DFT results

1. cassiterite (tin dioxide), tin vacancy next to tin-site tantalum (V_{Sn}–Ta_{Sn}), charge -2, spin 1/2, about C1 symmetry, nucleus: Sn with 6 O at 2.06 to 2.08 Å, 3.57 Å from the atom with the most spin: DD-PBE0 on HSE06 geometries spin-up minus spin-down electron count in the atom's Voronoi cell -0.001 electrons
2. baddeleyite-type hafnium oxide, hydrogen interstitial next to hafnium-site niobium (H_{i}–Nb_{Hf}), charge -1, spin 1/2, about C1 symmetry, nucleus: Nb with 1 H at 1.76 Å and 7 O at 2.08 to 2.32 Å, part of the defect and with the most spin: r2SCAN on HSE06 geometries spin-up minus spin-down electron count in the atom's Voronoi cell 0.769 electrons
3. zinc-blende gallium arsenide, hydrogen interstitial next to arsenic-site oxygen (H_{i}–O_{As}), charge +1, spin 1/2, about Cs symmetry, nucleus: Ga with 4 As at 2.45 to 2.46 Å, 3.95 Å from the atom with the most spin: DD-PBE0 on HSE06 geometries (remark: this charge is never the stable one) spin-up minus spin-down electron count in the atom's Voronoi cell 0.022 electrons
4. 4H-silicon carbide, silicon-site titanium next to silicon-site phosphorus (Ti_{Si}–P_{Si}), 4H polytype, charge 0, spin 1/2, on the quasi-cubic site of Si and the quasi-cubic site of Si, about C1 symmetry, nucleus: Si with 4 C at 1.85 to 1.91 Å, 3.17 Å from the atom with the most spin: PBEsol on HSE06 geometries spin-up minus spin-down electron count in the atom's Voronoi cell 0.018 electrons
5. diamond cubic silicon (Fd-3m), vanadium interstitial next to gold at a substitutional site, charge -1, spin 3/2, about C3v symmetry, nucleus: V with 9 Si at 2.49 to 2.72 Å and 1 Au at 2.61 Å, part of the defect and with the most spin: DD-PBE0 on HSE06 geometries (remark: sensitive to the k-mesh) spin-up minus spin-down electron count in the atom's Voronoi cell 2.127 electrons
6. wurtzite gallium nitride (P6_3mc), nitrogen-site fluorine next to gallium-site boron (F_{N}–B_{Ga}), charge +1, spin 1/2, about C1 symmetry, nucleus: F with 2 Ga at 1.95 to 1.97 Å, part of the defect, 2.59 Å from the atom with the most spin: HSE06 (remark: this charge is never the stable one) spin-up minus spin-down electron count in the atom's Voronoi cell 0.128 electrons, PAW-sphere s spin population of the atom 0.013 electrons, local p-channel spin population (PAW-sphere projection) 0.036 electrons
7. monoclinic zirconia (P2_1/c), zirconium-site ruthenium (Ru_{Zr}), charge +2, spin 1, about C1 symmetry, nucleus: Zr with 7 O at 2.04 to 2.27 Å, 3.45 Å from the atom with the most spin: r2SCAN on HSE06 geometries (remark: the ground state is unsure) spin-up minus spin-down electron count in the atom's Voronoi cell 0.003 electrons
8. zirconium silicate (ZrSiO4) (I4_1/amd), zirconium vacancy (V_{Zr}), charge -1, spin 1/2, about C1 symmetry, nucleus: O with 1 Si at 1.63 Å and 2 Zr at 2.13 to 2.34 Å, 2.76 Å from the atom with the most spin: r2SCAN on HSE06 geometries (remark: this charge is never the stable one; the state is in doubt) spin-up minus spin-down electron count in the atom's Voronoi cell 0.039 electrons
9. zinc-blende Si0.5Ge0.5 (F-43m), tungsten interstitial (W_{i}), an ordered alloy, charge +1, spin 1/2, about C3v symmetry, nucleus: Si with 4 Ge at 2.39 to 2.40 Å, 4.62 Å from the atom with the most spin, mean of 3 alike: HSE06 (remark: sensitive to the k-mesh) spin-up minus spin-down electron count in the atom's Voronoi cell 0.003 electrons, PAW-sphere s spin population of the atom 0.001 electrons, local p-channel spin population (PAW-sphere projection) 0.001 electrons
10. zinc-blende gallium phosphide, gallium antisite on the phosphorus site (Ga_{P}), charge +1, spin 3/2, about Td symmetry, nucleus: Ga with 3 P at 2.34 Å and 1 Ga at 2.54 Å, 2.54 Å from the atom with the most spin, mean of 4 alike: DD-PBE0 on HSE06 geometries (remark: the ground state is unsure) spin-up minus spin-down electron count in the atom's Voronoi cell 0.213 electrons
11. sinoite (disilicon dinitride oxide), silicon-site cobalt (Co_{Si}), charge +1, spin 3, about C1 symmetry, nucleus: Si with 1 O at 1.61 Å and 3 N at 1.71 to 1.76 Å, 3.22 Å from the atom with the most spin, mean of 2 alike: DD-PBE0 on HSE06 geometries spin-up minus spin-down electron count in the atom's Voronoi cell 0.005 electrons
12. sapphire (alumina), aluminum-site silver (Ag_{Al}), charge +1, spin 1/2, about C1 symmetry, nucleus: Ag with 6 O at 1.96 to 2.12 Å, part of the defect and with the most spin: r2SCAN on HSE06 geometries spin-up minus spin-down electron count in the atom's Voronoi cell 0.342 electrons
13. beta-Si3N4 (P63/m), interstitial Ag, charge -2, spin 1/2, about Cs symmetry, nucleus: Si with 4 N at 1.80 to 1.92 Å and 1 Si at 2.37 Å, with the most spin, mean of 2 alike: HSE06 (remark: this charge is never the stable one) spin-up minus spin-down electron count in the atom's Voronoi cell 0.187 electrons, PAW-sphere s spin population of the atom 0.017 electrons, local p-channel spin population (PAW-sphere projection) 0.052 electrons, d contribution to the site's PAW-sphere spin magnetisation 0.027 electrons
14. hafnon (hafnium silicate), silicon-site phosphorus next to silicon-site boron (P_{Si}–B_{Si}), charge +1, spin 1/2, about Cs symmetry, nucleus: Si with 4 O at 1.62 to 1.63 Å, 3.22 Å from the atom with the most spin: DD-PBE0 on HSE06 geometries spin-up minus spin-down electron count in the atom's Voronoi cell 0.000 electrons
15. A-type lanthanum oxide, lanthanum-site cobalt (Co_{La}), charge 0, spin 2, about Cs symmetry, nucleus: La with 7 O at 2.36 to 2.73 Å, 3.9 Å from the atom with the most spin, mean of 2 alike: r2SCAN on HSE06 geometries spin-up minus spin-down electron count in the atom's Voronoi cell 0.005 electrons
16. cubic diamond (carbon), ruthenium at a substitutional site (Ru_{C}), charge -1, spin 1/2, about C3v symmetry, nucleus: Ru with 12 C at 1.81 to 2.58 Å, part of the defect and with the most spin: HSE06 spin-up minus spin-down electron count in the atom's Voronoi cell 0.318 electrons, PAW-sphere s spin population of the atom 0.002 electrons, local p-channel spin population (PAW-sphere projection) 0.068 electrons, d contribution to the site's PAW-sphere spin magnetisation 0.223 electrons, atomic f spin population ρf (PAW sphere) -0.001 electrons